hydroxylated (-111) surface of monoclinic HfO2 with 2.3 terminal and 2.3 bridging OH groups per nm², surface O atom (bonded to H and Hf, and to B of the adsorbate; 0.1 Å above the adsorbate-free surface's top heavy atom) beside intact adsorbed BMe3, adsorbed at an areal density of 0.76/nm² by r2SCAN+rVV10 → d_O-H 0.96 Å, d_O-Hf 2.11 Å, O–B(ads) bond length 1.64 Å
α-quartz SiO2(0001) with 9.7 geminal silanols per nm², surface O atom (bonded to H and Si, and to B of the adsorbate; donating an H bond to O; 0.2 Å below the adsorbate-free surface's top heavy atom) beside intact adsorbed BH3, coverage 0.70 per nm² by r2SCAN+rVV10 → d_O-H 1.01 Å, d_O-Si 1.65 Å, O–B(ads) bond length 1.63 Å, H···O distance as donor D in D–H···O 1.58 Å